Computed values

According to GGA-PBEsol, CuAg3I4 (space group P-43m) has a theoretical density of 5.890 g/cm3, a ⟨d_NN⟩ of 2.663 angstrom, an a of 6.318 angstrom, an average distance between Cu and its 4 nearest neighbours of 2.586 angstrom and an average distance between Ag and its 4 nearest neighbours of 2.789 angstrom.